{"formula": "Li2TlAlSe4", "sg": "I-4", "case": "-3% biaxial strain in the (001) plane, other dimensions held", "xc": "DFT (PBEsol)", "frequency of the lowest Γ-point optical mode (negative values denote imaginary frequencies) [cm-1]": 47.21, "average ε∞": 6.801, "isotropically averaged refractive index n(λ → ∞)": 2.608}
{"formula": "Rb4Li4TeSe3", "sg": "No. 107", "xc": "HSE06 hybrid DFT", "formation energy from the elements [eV/atom]": -1.3}